Computed values

r²SCAN predicts that K on Al's site in wurtzite AlN (P63mc) (in its lowest form at each charge) (remark: the spin is unsure; not checked against measurements) has a relaxation volume in charge state 0 of 15.6 Å³, a strain derivative of the formation energy in charge state 0 under tensile biaxial strain in the (001) plane of -319 meV/%, a dE_f/dε for uniaxial stress ∥ [100] (ε > 0 in tension, q = 0, min. over orientations) of -122 meV/% and a highest slope of formation energy vs. tensile strain among defect orientations, uniaxial stress along [100], charge 0 of -109 meV/%.
RPBE gives V_Ta-Mn_Ta in theta-TaN (most stable configuration on the diffusion path) (remark: not checked against measurements) a relaxation volume ΔV_rel of -5.2 Å³, a solute local moment of 3.2 μB and a change in total magnetic moment due to the defect of 3.8 μB.
RPBE predicts that P_Cu in Cu (remark: the same calculation in PBEsol missed its lab check) has a relaxation volume ΔV_rel of 0.8 Å³, a strain derivative of the formation energy under tensile biaxial strain in the (111) plane of -9 meV/% and a formation energy change per unit tensile strain under [100] uniaxial stress of -1 meV/%.
r²SCAN predicts that Mn_Ga in InGaZnO4 (P2/m, No. 10) (ordered cation distribution, stable (not metastable) configuration for each charge state) (remark: not checked against measurements) has a relaxation volume in charge state -1 with the Fermi level at the valence band maximum of 4.3 Å³ and a trace of the relaxation volume tensor for q = -1, E_F at the CBM of 1.1 Å³.
r²SCAN predicts that H trapped at a vacancy of Ti in RuTi (Pm-3m) (H next to 2 Ru and 2 Ti) (remark: rough, from a coarse k-mesh) has a relaxation volume ΔV_rel of -5.0 Å³.
r²SCAN gives Sn on Ga's site next to a vacancy of Ga in beta-Ga2O3 (C2/m) (in the lowest form on its migration path) (remark: depends on the cell's size; not checked against measurements) a relaxation volume in charge state -2 with the Fermi level at the valence band maximum of 7.8 Å³ and a trace of the relaxation volume tensor for q = -2, E_F at the CBM of -6.6 Å³.
r²SCAN gives O_i-Cl_O in monoclinic ZrO2 (P21/c, No. 14) (most stable configuration of each charge state) (remark: not checked against measurements) a relaxation volume in charge state -2 with the Fermi level at the valence band maximum of 12.0 Å³ and a trace of the relaxation volume tensor for q = -2, E_F at the CBM of 11.7 Å³.
r²SCAN predicts that V_Al-Ge_Al in theta-Al2O3 (most stable configuration on the diffusion path) (remark: not checked against measurements) has a relaxation volume in charge state -2 with the Fermi level at the valence band maximum of 1.9 Å³ and a trace of the relaxation volume tensor for q = -2, E_F at the CBM of -12.5 Å³.